Simulation summary

Q: What does DFT-r2SCAN give for gamma-La (at p = 2 GPa)?
A: The density of states within about 0.2 eV of the Fermi level is 2.676 states/eV per atom and the mean Fermi velocity is 3.114 10⁵ m/s.

Task: estimate the DFT-r2SCAN result for MnRu3 (Cmmm, no. 65).
Answer: density of states within about 0.2 eV of the Fermi level 0.946 states/eV per atom, mean Fermi velocity 4.942 10⁵ m/s, spin polarisation near the Fermi level 9.73 % and largest spin moment on one atom 3.399 μB

Task: estimate the rev-vdW-DF2 result for Li2Zn (R3m, no. 160).
Answer: density of states within about 0.2 eV of the Fermi level 0.400 states/eV per atom and mean Fermi velocity 8.060 10⁵ m/s

Q: What does DFT-r2SCAN give for ordered Pt2Ge1.5Si1.5 (P-6m2, no. 187) (uniaxial [11-20] strain of +3%, laterally clamped)?
A: The density of states within about 0.2 eV of the Fermi level is 0.327 states/eV per atom, the energy relative to the unstrained cell is 9.127 meV/atom and the uniaxial stress, positive in tension is 5.754 GPa.

Q: What does DFT-PBEsol give for Cu3Mn (Pmmm) (remark: not the ground state)?
A: The density of states within about 0.2 eV of the Fermi level is 0.561 states/eV per atom, the mean Fermi velocity is 4.620 10⁵ m/s, the spin polarisation near the Fermi level is -47.83 % and the largest spin moment on one atom is 3.228 μB.

Task: estimate the RPBE result for Pt2Si (I4/mmm, no. 139) (+2.4% isotropic strain within the (110) plane).
Answer: density of states within about 0.2 eV of the Fermi level 0.262 states/eV per atom and mean Fermi velocity 10.31 10⁵ m/s

Q: What does DFT-PBE give for ZrMoN2 (P-3m1) (remark: doubtful)?
A: The density of states within about 0.2 eV of the Fermi level is 0.337 states/eV per atom.

Task: estimate the DFT (LDA) result for 1T-S2Ta.
Answer: density of states within about 0.2 eV of the Fermi level 0.470 states/eV per atom and mean Fermi velocity 5.554 10⁵ m/s

Q: What does r2SCAN+SOC give for KLaNb2O6 (P4/mmm, no. 123)?
A: The density of states within about 0.2 eV of the Fermi level is 0.287 states/eV per atom.

Q: What does revPBE give for BaP2Pd2 (P4/mmm, no. 123) (cell parameters taken from BaPd2As2)?
A: The density of states within about 0.2 eV of the Fermi level is 0.228 states/eV per atom.

Q: What does DFT-PBE give for Co3NiRu4 (P4/mmm, no. 123) (cell parameters taken from Fe4Co3Ni)?
A: The density of states within about 0.2 eV of the Fermi level is 1.526 states/eV per atom, the spin polarisation near the Fermi level is -45.50 % and the largest spin moment on one atom is 1.438 μB.

Q: What does DFT (LDA) give for CuMo (P-6m2, no. 187)?
A: The density of states within about 0.2 eV of the Fermi level is 0.707 states/eV per atom and the mean Fermi velocity is 5.811 10⁵ m/s.